Simulation summary

compound; symmetry; case; theory; remark; result; lab value
stishovite (silicon(IV) oxide); P42/mnm, #136; (110) surface, 14.7 Å film; SevenNet-0+D3(BJ) (machine-learned potential); -; surface energy σ 1.66 J/m2; SiO2 (amorphous): mean surface energy 0.26 J/m² (296 K, total surface energy, anhydrous, heat of solution)
Sb4SSe2Te3; -; nanosheet; r2SCAN+rVV10; doubtful; E_vac − E_CBM 4.58 eV; -
InGaAsSb; R3m, #160; (11-20) surface, 4.3 Å film; DFT-PBEsol; -; computed minimum direct band gap 1.446 eV; -
aluminium; Fm-3m, #225; (001) surface, 22.2 Å film; DFT (LDA); -; surface energy σ 1.12 J/m2; Al (Fm-3m): mean surface energy 1.14 J/m² (in ultra high vacuum or helium)
MgCu2-type BaPd2; -; N_i^×, 24-atom cell, Pd-rich; DFT-PBE; doubtful: it includes the strain energy of another functional's geometry; defect formation enthalpy ΔHf 1.44 eV; -
Hf2Au; I4/mmm, #139; (110) surface, 4.5 Å film; DFT-PBEsol; -; "mean NN distance 2.761 Å; film thickness t from the outermost nuclear positions 2.086 Å; shortest interatomic distance d_min 2.761 Å"; -
4H-metallic silver; -; Pt_Ag (site 1 of 2), 6.25% Pt; DFT-PBE; -; "unit-cell edge length a 2.930 Å; c lattice constant 9.493 Å; ⟨dNN⟩ (dopant site, 12-fold coordination) 2.911 Å; change in cell volume per atom -1.097 %"; -
anatase titanium(IV) oxide; I41/amd, #141; Ta_Ti, 1 in 10; PET-OMat-S (machine-learned potential); -; substitutional energy 0.41 eV; -